r2SCAN+SOC predicts that AgYCaS3 (space group P21/m) has a CBM effective mass of 0.54 m₀.
r2SCAN+SOC predicts that Hf3N (space group R-3c) (remark: doubtful: it includes the strain energy of another functional's geometry) has an E_form of -1.03 eV/atom.
PBEsol+D3 predicts that a neutral Ba-on-Sr antisite (next to 6 Ba and 6 Sr) in Ba2Sr7 (space group P-31m) (27-atom cell, Ba-rich) (remark: doubtful: it includes the strain energy of another functional's geometry) has a formation energy E_f of 0.20 eV.
PBEsol gives Pd4CoFe5 (space group Pmmm) a magnetization M of 1.71 μB/atom.
PBEsol gives the (11-20) facet of InHf2C (space group R3m) (8.2 Å thick) a surface energy σ of 2.38 J/m2.
r2SCAN+SOC predicts that a neutral Te vacancy (site 1 of 5) in Pt5S2Se3Te5 (space group P3m1) (60-atom cell) has an average DOS within approximately ±0.4 eV of the Fermi level of 0.288 states/eV per atom.
r2SCAN-L predicts that the (001) facet of NbZrO4 (space group C2/m) (6.4 Å thick) (remark: doubtful: it includes the strain energy of another functional's geometry) has a surface energy σ of 0.97 J/m2.
LDA gives Cu3Li12Se2Br13 (space group Cm) (two widely spaced dopants) (remark: doubtful: it includes the strain energy of another functional's geometry) a pair association energy (negative favors association) of 1.739 eV.
PBEsol gives tetragonal TlS (space group I4/mcm) a calculated minimum direct band gap of 0.647 eV. Experiment gives TlS (TlS II, α-NaFeO2 type, R-3m) an optical gap of 1.0 eV (298 K, high-pressure phase retained at ambient pressure, uncertainty 0.1 eV, optical absorption).
r2SCAN gives chalcopyrite InCuTe2 a cell length a of 6.233 Å and a c of 12.49 Å. Experiment gives it a = 6.179, c = 12.36 Å (tetragonal).
PBEsol predicts that substitutional W on the Al site (4-fold site) in θ-Al2O3 (1 out of 12) (remark: doubtful: two programs disagree under PBEsol) has a largest atomic spin magnetic moment of 1.410 Bohr magnetons.
HSE06 predicts that neutral Zn on the Mg site (next to 8 Au and 4 Zn) in ZnAu4PdMg2 (space group P4/mmm) (supercell size: 32 atoms, reference: pure elements) (remark: doubtful: it includes the strain energy of another functional's geometry) has a formation energy E_f of 0.64 eV.
PBEsol gives a neutral missing Si atom (site 2 of 2) in Y2Mg3Si3N8 (space group Pm) (supercell size: 32 atoms, reference: pure elements) (remark: doubtful) a formation energy E_f of 11.06 eV.
SOGGA predicts that substitutional Ga on the Al site (next to 3 Ag, 6 Al and 3 Co) in Al2AgCo2 (space group R3m) (1 out of 14) has a largest atomic spin magnetic moment of 1.199 Bohr magnetons.
r2SCAN predicts that AgAu3Cd2O8 (space group P-1) has a directional harmonic mean hole mass ⟨1/mh*⟩⁻¹ of 2.399 m₀ and an excess enthalpy over a mechanical mixture of I41/a Ag2CdO4 and I41/a Au2CdO4 of -3.685 meV per atom.
PBEsol predicts that Au2ZnAt4 (space group I-42m) (remark: without LO-TO splitting) has a highest optical phonon frequency at Γ of 158 cm-1.